Simulation summary

Within a mean-field microkinetic model on r2SCAN+rVV10//rev-vdW-DF2 (worse than guessing on published processes), thermal ALD of TaN on N-terminated ε-TaN(10-11) from TaCl5, then N2H4 (doses: 10 Pa for 2 s then 100 Pa for 10 s, with 5 s purges) (remark: this model missed its lab check; the model lacks some of a nitride's states, so a lack of growth may be false; self-limited growth, off the film's composition) is found to have a net N atom uptake per ALD cycle at 400 °C of 0.57 atoms/nm² and a net Ta atom uptake per ALD cycle at 400 °C of 0.39 atoms/nm².